Simulation summary

Li2BaMnV2O8 (P-3), neutral Li interstitial, 42-atom cell; vdW-DF2; M_tot per cell: 15.98 Bohr magnetons; maximum local spin moment: 4.409 Bohr magnetons
Mo2Zn9Al3 (P-3m1), neutral Zn vacancy (next to 2 Mo and 8 Zn), 42-atom cell, from the pure elements; HSE (remark: doubtful: it includes the strain energy of another functional's geometry); formation enthalpy: 0.88 eV
hafnium titanium tin sulfide (HfTiSnS6) (R3, No. 146), atomically thin sheet, 2-layer stack; rVV10 (remark: doubtful: the cells may differ in a second way, such as a distortion that only some of them made, so their differences needn't come from the stated change); electron affinity: 6.10 eV
platinum palladium arsenide (PtPd8As2) (C2/m, No. 12), (110) facet, 11.5 Å slab; r²SCAN; average DOS within approximately ±0.2 eV of the Fermi level: 0.608 states/eV per atom
LiAlP2S6, Se_{P} in a sheet, 1 of 8 replaced; sX-LDA (remark: doubtful); ionization potential: 6.20 eV
ordered Ga0.5Al0.5N(100) surface (Pca21, No. 29), 5.4 Å slab; GGA-PBEsol; calculated Eg^dir: 2.428 eV
intermetallic Pd4AuIn(010) surface (C2/m, No. 12), 7.8 Å slab; r2SCAN+SOC (remark: doubtful); average DOS within approximately ±0.2 eV of the Fermi level: 0.603 states/eV per atom
barium scandium copper telluride (BaScCuTe3) (P21/m, No. 11), (001) facet, 9.2 Å slab; GGA-PBEsol; electron affinity: 3.97 eV